Calculated properties

| Formula | Space group | Theory | Result |
|---|---|---|---|
| In5Ba2P5 | #62 | r²SCAN+rVV10 | nearest neighbours (In–P) 2.58 Å; nearest neighbours (Ba–P) 3.23 Å |
| FeNb4Ta5 | #123 | r2SCAN meta-GGA | nearest neighbours (Ta–Fe) 2.74 Å; nearest neighbours (Ta–Nb) 2.83 Å |
| CuAgF3 | #74 | r2SCAN meta-GGA | nearest neighbours (Cu–F) 2.00 Å; nearest neighbours (Ag–F) 2.37 Å |
| MgZr3N | Cmcm | r2SCAN meta-GGA | nearest neighbours (Zr–N) 2.23 Å; nearest neighbours (Mg–Zr) 3.02 Å |
| LiAg4Cl7 | Cm | r2SCAN meta-GGA | nearest neighbours (Li–Cl) 2.43 Å; nearest neighbours (Ag–Cl) 2.51 Å |
| ordered VW0.8Mo0.2 | #123 | r2SCAN meta-GGA | nearest neighbours (V–Mo) 2.65 Å; nearest neighbours (V–W) 2.65 Å |
| MgTiZn6 | P4/mmm | r2SCAN meta-GGA | nearest neighbours (Ti–Zn) 2.71 Å; nearest neighbours (Zn–Zn) 2.71 Å; nearest neighbours (Mg–Zn) 2.78 Å |
| Zn2SeO3Cl2 | #14 | r²SCAN+rVV10 | nearest neighbours (Se–O) 1.71 Å; nearest neighbours (Zn–O) 1.97 Å; nearest neighbours (Zn–Cl) 2.21 Å |
| BiGa2Ag2 | #139 | r2SCAN meta-GGA | nearest neighbours (Ag–Ga) 2.72 Å; nearest neighbours (Ag–Bi) 3.15 Å |
| PmScB2O6 | #148 | r2SCAN meta-GGA | nearest neighbours (B–O) 1.38 Å; nearest neighbours (Sc–O) 2.11 Å; nearest neighbours (Pm–O) 2.39 Å |
| La3Mg3Pt2Cu | P-62m | r2SCAN meta-GGA | nearest neighbours (Mg–Cu) 2.75 Å; nearest neighbours (Mg–Pt) 3.02 Å; nearest neighbours (La–Pt) 3.10 Å |
| Cs2LiIrC6N6 | #225 | r2SCAN meta-GGA | nearest neighbours (C–N) 1.16 Å; nearest neighbours (Ir–C) 2.01 Å; nearest neighbours (Li–N) 2.19 Å; nearest neighbours (Cs–N) 3.82 Å |
| BiAgK2 | #63 | r²SCAN+rVV10 | nearest neighbours (Ag–Bi) 2.78 Å; nearest neighbours (K–Bi) 3.59 Å |
| Ga3Cu2Hf2 | #12 | r2SCAN meta-GGA | nearest neighbours (Cu–Cu) 2.35 Å; nearest neighbours (Cu–Ga) 2.40 Å; nearest neighbours (Hf–Ga) 2.81 Å |
| Ta3W | Pm-3n | r2SCAN meta-GGA | nearest neighbours (Ta–Ta) 2.61 Å; nearest neighbours (Ta–W) 2.92 Å |
| In3OCl7 | #156 | r²SCAN+rVV10 | nearest neighbours (In–O) 2.10 Å; nearest neighbours (In–Cl) 2.53 Å |
| Au2CoLa7 | #15 | r2SCAN meta-GGA | nearest neighbours (La–Co) 2.48 Å; nearest neighbours (La–Au) 3.04 Å |
| Ni3AsP | #14 | r2SCAN meta-GGA | nearest neighbours (Ni–P) 2.16 Å; nearest neighbours (Ni–As) 2.36 Å |
| RuFe3Zr4 | #123 | r2SCAN meta-GGA | nearest neighbours (Zr–Fe) 2.76 Å; nearest neighbours (Zr–Ru) 2.81 Å |
| SnBiAgSe3 | #11 | r²SCAN+rVV10 | nearest neighbours (Ag–Se) 2.64 Å; nearest neighbours (Bi–Se) 2.82 Å; nearest neighbours (Sn–Se) 2.94 Å |
| MoNa3F6 | #14 | r²SCAN+U | nearest neighbours (Mo–F) 2.06 Å; nearest neighbours (Na–F) 2.20 Å |
| Ce2Re2Si2C | C2/m | r2SCAN meta-GGA | nearest neighbours (Re–C) 1.94 Å; nearest neighbours (Re–Si) 2.44 Å; nearest neighbours (Ce–C) 2.71 Å |
| ZnCuPt2Hf2 | #72 | r2SCAN meta-GGA | nearest neighbours (Pt–Zn) 2.63 Å; nearest neighbours (Cu–Cu) 2.65 Å; nearest neighbours (Hf–Pt) 2.70 Å |
| K2Ni(C4O2S2)2·2H2O | P21/c | r²SCAN+rVV10 | nearest neighbours (H–O) 0.97 Å; nearest neighbours (C–O) 1.22 Å; nearest neighbours (C–C) 1.40 Å; nearest neighbours (C–S) 1.68 Å; nearest neighbours (Ni–S) 2.19 Å; nearest neighbours (K–O) 2.64 Å |
| Ag2CeCaCl8 | #10 | r²SCAN+rVV10 | nearest neighbours (Ag–Cl) 2.63 Å; nearest neighbours (Ce–Cl) 2.63 Å; nearest neighbours (Ca–Cl) 2.64 Å |
| KFr2SbBr6 | #225 | r²SCAN+rVV10 | nearest neighbours (Sb–Br) 2.78 Å; nearest neighbours (K–Br) 3.06 Å; nearest neighbours (Fr–Br) 4.13 Å |
| AlTe | P-6m2 | r²SCAN+rVV10 | nearest neighbours (Al–Al) 2.56 Å; nearest neighbours (Al–Te) 2.68 Å |
| AuHgRbSe2 | #13 | r²SCAN+rVV10 | nearest neighbours (Au–Se) 2.42 Å; nearest neighbours (Hg–Se) 2.70 Å; nearest neighbours (Rb–Se) 3.47 Å |
| SnBi2CaO6 | #146 | r2SCAN meta-GGA | nearest neighbours (Sn–O) 2.05 Å; nearest neighbours (Bi–O) 2.25 Å; nearest neighbours (Ca–O) 2.26 Å |
| KCe2I6 | P-31m | r²SCAN+U | nearest neighbours (Ce–I) 3.23 Å; nearest neighbours (K–I) 3.55 Å |
| Cu3LaRb2F12 | #166 | r2SCAN meta-GGA | nearest neighbours (Cu–F) 1.88 Å; nearest neighbours (La–F) 2.47 Å; nearest neighbours (Rb–F) 2.69 Å |
| InAg3La3 | #12 | r2SCAN meta-GGA | nearest neighbours (Ag–In) 2.75 Å; nearest neighbours (Ag–Ag) 2.82 Å; nearest neighbours (La–Ag) 3.27 Å |